DFT results

Crystal & Symmetry & Functional & Distance to the convex hull [meV per atom] & Atomization energy per atom [eV per atom] & Density [g cm⁻³] \\
\hline
YZnInSe3 & Pnma & r2SCAN+rVV10 & 59 & 4.04 & 5.35 \\